First-principles data

Crystal, Case, Method, Remark, Oxygen-17 quadrupolar coupling C_Q [MHz]
InGaZnO₄ in the amorphous state, "O atom (bonded to 1 In, 2 Ga and 1 Zn; 3.25 Å from the defect) at an O vacancy holding one H (charge +1; as H on metal; the missing O was bonded to 2 In and 1 Zn; nearest metals In at 2.1 Å, In at 2.1 Å, Zn at 2.3 Å, Ga at 2.9 Å and Zn at 3.1 Å)", LAK on r2SCAN geometries, such values missed their lab check; a learned potential made the glass; the structure isn't a minimum in HSE06, -2.43